Calculated properties

GdY2Sc2ZrO8(O2)2 (space group Cm)
functional: DFT (r2SCAN)
volume per atom: 12 Å³ per atom

InGaTe2 (space group R3m)
functional: r²SCAN+rVV10
volume per atom: 44 Å³ per atom